Bi4As3 (space group R-3m), neutral carbon interstitial, cell size N_atoms = 28 / GAM / N(E) within ~0.4 eV of E_F: 0.497 states/eV per atom
Ti4VGe3 (space group C2/c), molybdenum replacing vanadium, substituted fraction x = 1/4 / r2SCAN+rVV10 / energy of substitution: 0.18 eV
Cd3S2Te(10-10) surface (space group P63mc), 11.1-Å-thick slab / r2SCAN+rVV10 / calculated minimum direct band gap: 1.094 eV
yttrium fluoroselenide(101) surface (space group P4/nmm), 10.1-Å-thick slab / r2SCAN+D3(BJ)-ATM / ionization potential: 4.58 eV
Ag3Al, (11-20) thin film, about 9 Å thick, with magnesium in place of the outermost silver / r²SCAN (remark: doubtful) / N(E) within ~0.2 eV of E_F: 0.217 states/eV per atom
CsRbAuCl(11-20) surface (space group R3m), 9.6-Å-thick slab / GW (G0W0@PBE) (remark: doubtful) / calculated minimum direct band gap: 5.354 eV
barium titanate (space group C2221), rubidium replacing barium (site 2 of 2), substituted fraction x = 1/6 / r2SCANh / calculated electronic gap between occupied and empty levels: 1.662 eV / net μ_spin per cell: 1 μB / largest local magnetic moment (spin contribution): 0.443 μB
LiBaInCl6 (space group P312), selenium replacing chlorine, with 16.7% selenium / WC / net μ_spin per cell: 1 μB / largest local magnetic moment (spin contribution): 0.512 μB